1. tetragonal AuZn2 (I4/mmm), uniaxially strained by +1.5% along [110]: vdW-DF-cx density of states within about 0.2 eV of the Fermi energy 0.238 states/eV per atom, average band velocity magnitude at EF 12.10 10⁵ m/s
2. ZrTiN2 (P4/mmm): r2SCAN+rVV10 density of states within about 0.2 eV of the Fermi energy 0.394 states/eV per atom, average band velocity magnitude at EF 7.706 10⁵ m/s